Calculated properties

Q: What does r2SCAN give for P at the S position (site 5 of 6) in HfNbSnS6 (hafnium niobium tin sulfide) (P3m1, No. 156) (1 in 24) (remark: doubtful: it includes the strain energy of another functional's geometry)?
A: The substitutional energy is 1.48 eV.

Task: estimate the SCAN result for Sn substituting for Sc in Ge2Sc2Te5 (P-3m1) (1 in 8) (remark: doubtful: it includes the strain energy of another functional's geometry).
Answer: substitutional energy 2.86 eV

Task: estimate the PBE result for Cd at the In position (next to 3 As and 1 P) in ordered In0.5Ga0.5P0.5As0.5 (P3m1, No. 156) (1 in 8) (remark: doubtful: it includes the strain energy of another functional's geometry).
Answer: substitutional energy 0.49 eV

Task: estimate the vdW-DF2 result for Cl substituting for S in 1T-HfS2 (P-3m1) (1 in 18) (remark: doubtful: it includes the strain energy of another functional's geometry).
Answer: substitutional energy -0.01 eV

Task: estimate the PBEsol result for Re at the W position in a sheet of WTe2 (tungsten ditelluride) (1 in 12) (remark: doubtful).
Answer: substitutional energy 1.01 eV

Task: estimate the PBE result for Cd at the Cu position in Ba2ClCuO2 (R-3m, No. 166) (1 in 4) (remark: doubtful: it includes the strain energy of another functional's geometry).
Answer: substitutional energy 1.34 eV

Task: estimate the PBEsol result for O at the C position in CNb2Sn MAX phase (1 in 8) (remark: doubtful).
Answer: substitutional energy -1.28 eV

Task: estimate the PBE+D3(BJ) result for As at the S position (site 1 of 4) in NbW2MoS8 (niobium tungsten molybdenum sulfide) (P-6m2, No. 187) (1 in 24).
Answer: substitutional energy 2.15 eV

Task: estimate the PET-OMat-S (machine-learned potential) result for Bi at the Mg position in ordered Mg2Si0.5Ge0.5 (P4/mmm, No. 123) (1 in 16).
Answer: substitutional energy 1.77 eV

Task: estimate the PBE result for Pb at the Al position in B2 nickel monoaluminide (1 in 16) (remark: doubtful: it includes the strain energy of another functional's geometry).
Answer: substitutional energy 3.50 eV

Task: estimate the PET-OMat-S (machine-learned potential) result for Rb at the Ba position in ordered Ba0.5Ca0.5Si2 (P2/m, No. 10) (1 in 4).
Answer: substitutional energy 1.43 eV

Task: estimate the PBE+D3(BJ) result for S substituting for Se (site 1 of 2) in Ti3Se2Te4 (P3m1) (1 in 8).
Answer: substitutional energy -0.43 eV

Q: What does PBEsol give for Zn at the Ga position (site 5 of 5) in As4Ga5InP2 (P3m1, No. 156) (1 in 15)?
A: The substitutional energy is 0.49 eV.

Q: What does r2SCAN give for Hf at the Zr position in anatase-type zirconium dioxide (1 in 18) (remark: doubtful)?
A: The substitutional energy is -0.20 eV.

Q: What does AM05 give for Cd at the Al position (next to 8 Al, 2 Ti and 2 W) in Ti-W-Al compound TiWAl6 (C2/m, No. 12) (1 in 18) (remark: doubtful: it includes the strain energy of another functional's geometry)?
A: The substitutional energy is 1.00 eV.

Task: estimate the PET-OMAD-S (machine-learned potential) result for In at the Si position in LiRh2Si2 (lithium rhodium silicide) (P4/mbm, No. 127) (1 in 12).
Answer: substitutional energy 1.33 eV

Task: estimate the revPBE result for Zn substituting for Mg in perovskite KMgF3 (Pm-3m) (1 in 7) (remark: doubtful: it includes the strain energy of another functional's geometry).
Answer: substitutional energy 3.37 eV

Task: estimate the PBEsol result for Y at the Hf position (site 1 of 2) in Hf2NbTi5Si8 (hafnium niobium titanium silicide) (Pmm2, No. 25) (1 in 4).
Answer: substitutional energy 0.13 eV

Q: What does revPBE give for Ge at the Al position (site 1 of 2) in rhombohedral aluminum carbide (1 in 16) (remark: doubtful: it includes the strain energy of another functional's geometry)?
A: The substitutional energy is 2.37 eV.

Task: estimate the SevenNet-l3i5 (machine-learned potential) result for Fe at the Os position in Cr3Si-type Mo3Os (1 in 8).
Answer: substitutional energy 0.08 eV

Q: What does PBEsol give for Hf at the Ta position in ordered Ta0.5Nb0.5N (P-6m2, No. 187) (1 in 9)?
A: The substitutional energy is -1.03 eV.

Q: What does PET-OMat-S (machine-learned potential) give for In at the Ge position in ordered ThSi0.5Ge0.5O4 (I-4m2, No. 119) (1 in 4)?
A: The substitutional energy is 2.32 eV.

Task: estimate the PBEsol result for Sb at the Sn position in Au-Sn compound AuSn4 (C2/c, No. 15) (1 in 24).
Answer: substitutional energy 0.21 eV

Task: estimate the PET-MAD-S 1.6 (machine-learned potential) result for As at the S position in CCaNa4S (P-6m2, No. 187) (1 in 4).
Answer: substitutional energy 2.68 eV